Computed values

At the MS-PBEl level, MoW₂NbB₄ (space group Amm2) (remark: doubtful: the average over energy may be far from the value at the Fermi level itself, and can even change the other way) shows an average DOS within approximately ±0.4 eV of the Fermi level of 0.370 states/eV per atom.
According to optB88-vdW, a neutral Sr vacancy (12-fold site) in ZnSr₂Ba (space group P4mm) (32-atom cell) has an average DOS within approximately ±0.4 eV of the Fermi level of 1.072 states/eV per atom.
At the r2SCAN level, a neutral Sb vacancy in a sheet of TiSbSe4 (36-atom cell) shows an average DOS within approximately ±0.4 eV of the Fermi level of 0.208 states/eV per atom.
At the HSE12s level, a neutral Ca vacancy in CaCu2P2 (space group I4/mmm) (25-atom cell) shows an average DOS within approximately ±0.4 eV of the Fermi level of 0.134 states/eV per atom.
According to optPBE-vdW, DyLiSe₂ (space group R3̄m) has an average DOS within approximately ±0.4 eV of the Fermi level of 1.110 states/eV per atom, a spin polarisation of the electronic states near the Fermi level of -85.84 % and a max. atomic spin moment ms of 4.708 Bohr magnetons.
According to r2SCAN+SOC, a neutral Nb-on-Mo antisite defect in MoNbCN (space group P6̄m2) (32-atom cell) has an average DOS within approximately ±0.4 eV of the Fermi level of 0.375 states/eV per atom.
According to LDA, a neutral Sc vacancy in TiSc₄As₅ (space group I4/m) (40-atom cell) has an average DOS within approximately ±0.4 eV of the Fermi level of 0.283 states/eV per atom.
At the PBEsol level, Ge substituting for C (next to 3 Ta and 3 V) in Ta3V2C5 (space group C2/m) (1 in 15) shows an average DOS within approximately ±0.4 eV of the Fermi level of 0.380 states/eV per atom.
At the PBEsol level, an Au dopant on an Ag site in TlAgO₂ (space group R3̄m) (11.1% Au) shows an average DOS within approximately ±0.4 eV of the Fermi level of 0.304 states/eV per atom.
According to PBEsol, Ni₃Co₅Nb₄ (space group Pm) has an average DOS within approximately ±0.4 eV of the Fermi level of 1.422 states/eV per atom and a mixing energy relative to NbCo₂ and NbNi₂ in the P63/mmc structure of 6.369 meV per atom.
According to PBEsol, a Sc dopant on a Ti site (site 1 of 2) in MoTi₂C₃ (space group Pnma) (1 in 16) has an average DOS within approximately ±0.4 eV of the Fermi level of 0.335 states/eV per atom.
According to PBEsol, AgRbBr₃ (space group I4/m) has an average DOS within approximately ±0.4 eV of the Fermi level of 0.248 states/eV per atom.
According to optB88-vdW, a Sb dopant on a Ge site (site 1 of 3) in HfPt₃La₂Ge₄ (space group C222) (1 in 12) has an average DOS within approximately ±0.4 eV of the Fermi level of 0.388 states/eV per atom.
According to HSE06, P substituting for O (next to 2 Ru) in RuWO5 (space group Pmma) (1 in 20) has an average DOS within approximately ±0.4 eV of the Fermi level of 0.141 states/eV per atom.
According to r2SCAN+rVV10, a Co dopant on a Mn site in AuMnLa₂N (space group P4/mmm) (16.7% Co) has an average DOS within approximately ±0.4 eV of the Fermi level of 0.622 states/eV per atom, a spin polarisation of the electronic states near the Fermi level of -3.15 %, a cell spin magnetic moment of 18.82 Bohr magnetons and a max. atomic spin moment ms of 3.395 Bohr magnetons.
At the AM05 level, a C dopant on a N site (next to 6 Nb) in MoNb₃N₄ (space group P6̄m2) (1 in 16) shows an average DOS within approximately ±0.4 eV of the Fermi level of 0.343 states/eV per atom.
At the r2SCAN+SOC level, a Ti dopant on a Ta site in Ni₂TaMg (space group P4/mmm) (1 in 8) shows an average DOS within approximately ±0.4 eV of the Fermi level of 0.611 states/eV per atom.
According to PBEsol, neutral B at an interstitial site in GaMg₂ (space group R32) (24-atom cell) has an average DOS within approximately ±0.4 eV of the Fermi level of 0.381 states/eV per atom.
At the PBEsol level, a neutral Au vacancy (site 4 of 4) in In₃Au₈ (space group C2/m) (33-atom cell) shows an average DOS within approximately ±0.4 eV of the Fermi level of 0.311 states/eV per atom.
At the HSE06 level, Sn₂Ni₂Sb (space group P1̄) shows an average DOS within approximately ±0.4 eV of the Fermi level of 0.334 states/eV per atom.
According to PBEsol, PdLaSi (space group P6₃/mmc) has an average DOS within approximately ±0.4 eV of the Fermi level of 0.792 states/eV per atom.
According to HSE06, a Ni dopant on a Si site in Hf₃Si₂ (space group P4/mbm) (1 in 12) has an average DOS within approximately ±0.4 eV of the Fermi level of 0.543 states/eV per atom.
At the PBEsol level, a Ge dopant on a Sn site in SnIr (space group P3̄m1) (1 in 18) shows an average DOS within approximately ±0.4 eV of the Fermi level of 0.415 states/eV per atom.
At the rev-vdW-DF2 level, a Cd dopant on a Ga site in Ga₂AuZr (space group P4/mmm) (1 in 16) shows an average DOS within approximately ±0.4 eV of the Fermi level of 0.397 states/eV per atom.